Computed values

crystal & space group & case & theory & remark & result \\
\hline
AuCuCl₂ & #156 & - & PET-OMat-S (machine-learned potential) & without LO-TO splitting & highest-frequency Γ mode without LO–TO splitting 288 cm-1 \\
SrHgPBr & #25 & +1% [001] uniaxial strain & DFT-PBE & - & cell length a 4.534 Å; length of lattice vector b 6.103 Å; c 4.652 Å; D_calc 5.148 g/cm^3; mean nearest-neighbor separation 2.804 Å; minimum distance from Sr to its nearest neighbors 3.078 Å \\